TM gives neutral Ti_In in tetragonal Ti2WIn in P4/mmm, No. 123 (32-atom supercell, elemental reference states) (remark: doubtful: it includes the strain energy of another functional's geometry) a ΔEf of 1.22 eV. MS2 gives orthorhombic Si3C2 in Imm2, No. 44 (remark: doubtful: it includes the strain energy of another functional's geometry) a ΔHf of 0.00 eV atom⁻¹. r2SCAN gives Ba_Rb in rhombohedral Rb2K2CdP2 in R-3m, No. 166 (on 1 of 8 sublattice sites) a unit-cell edge length a of 5.839 Å, a unit-cell edge length c of 27.12 Å, an average distance from the dopant site to its 9 nearest neighbors of 3.610 Å and a volume change per atom of -0.501 %. HSE06 predicts that a tetragonal Ba5Mg(110) slab in P4/mmm, No. 123 (12.3 Å thick) has an average DOS within approximately ±0.2 eV of the Fermi level of 1.193 states/eV per atom. HSE06 gives the (101) surface of Ga2SnBi2 in I4/mmm (3.7 Å film) an E_vac − EF of 4.37 eV. r2SCAN predicts that Al_Ti in orthorhombic TiGe3O8 in Pmmm, No. 47 (on 1 of 4 sublattice sites) has a unit-cell edge length a of 2.876 Å, a lattice parameter b of 6.286 Å, a unit-cell edge length c of 6.316 Å, an average distance from the dopant site to its 6 nearest neighbors of 1.894 Å and a volume change per atom of -0.947 %. PBEsol gives N substituting for O in Sr2ZrAlO6 in I4/mmm (1 in 18) a ΔE_sub of 5.00 eV. HSE06 gives neutral Pd_i in tetragonal SrPd2SiAs in I4mm, No. 107 (25-atom supercell, elemental reference states) (remark: doubtful: it includes the strain energy of another functional's geometry) a ΔEf of 1.29 eV.